Computed values

Q: What does SevenNet-l3i5 (machine-learned potential) give for PdPtCo₂O₄ [No. 12] ((010) plane strained biaxially by +2%)?
A: The volume is 11.3 Å³ per atom.

Task: estimate the PBEsol result for V2Se5 [I4/mmm].
Answer: volume 33.4 Å³ per atom